transition-state theory on HSE06-D3(BJ)//r2SCAN+rVV10 gives the reaction OH* + HCOOH → O2CH* + H2O on OH-terminated amorphous SiO2 (4.1 OH nm⁻²) (1.45 nm² cell, gas at 10 Pa) (remark: not checked against measurements; one patch of a glass that a learned potential made; other bonds change too; the slab has a lower form; with estimated vibrations) a Arrhenius activation energy of desorption of the gaseous product (250 °C) of 0.44 eV and a log10 of the rate constant of desorption of the gaseous product in s⁻¹ (250 °C) of 11.4.